Formula; Symmetry; Case; Theory; Remark; Result
chalcopyrite GaCuSe2; I-42d; point defect Mn_Cu, under the most favorable growth conditions for the defect; r2SCAN with HSE06 band edges; further charges may be stable; defect formation energy of the +1 charge state for E_F at the valence band edge -0.31 eV
TlDySe2; R-3m; Zr on Dy's site; DD-RSH-CAM; 4f levels left out; "trap level E_t − E_v (+/0) 1.09 eV; trap depth E_c − E_t (+/0) 0.74 eV; trap level E_t − E_v (0/-) 1.61 eV; trap depth E_c − E_t (0/-) 0.23 eV"
SnTiMnO6; P4_2nm; -; r2SCAN with spin–orbit coupling; -; "orbital moment μ_L of Mn for spins parallel to the c axis -0.015 Bohr magnetons; m_orb(Mn) for M ∥ a -0.016 Bohr magnetons"
tetragonal Ga2AsP(001) [zincblende (100)] on a cubic CuCl(100) substrate, lattice match 2; -; -; r2SCAN+rVV10; not checked against measurements; conduction band lineup (Ga2AsP measured from CuCl) -0.22 eV
Ba3As2O8; R-3m; point defect V_As; r2SCAN with HSE06 band edges; -; "number of singly occupied orbitals in the +3 charge state 4; number of singly occupied orbitals in the 0 charge state 1"
Cs2LiLaB2O6; Pbcm; calculated at 300 K; r2SCAN; -; "median mean free path of heat-carrying phonons 5.5 nm; median lifetime of heat-carrying phonons 3.8 ps"
Dy2CoS2O14Te2; P-1; calculated at 300 K; r2SCAN+U; -; "lattice thermal conductivity (κ_l) along [100] 2.7 W/(m·K); κ_L along b 1.9 W/(m·K); lattice part of the thermal conductivity along c 1.9 W/(m·K)"
AgPd2Rh; R-3m; -; r2SCAN; -; Curie point T_c 458 K
SrBiCuSe3; P21/m; neutral Bi vacancy, Bi-rich; r2SCAN+rVV10; -; formation energy without structural relaxation 1.94 eV
Bi3SbTe6; R-3m; point defect Se_Te, under growth conditions most conducive to the defect, on the 3a site at (0, 0, 0); r2SCAN+rVV10 with HSE06 band edges; -; defect formation energy of the 0 charge state for E_F at the valence band edge 0.11 eV
Au2RhTa; Pmma; -; r2SCAN; -; η_Q(Ta) 0.79
amorphous Se0.54S0.31Sb0.15; -; -; r2SCAN; -; ε(0) 9.865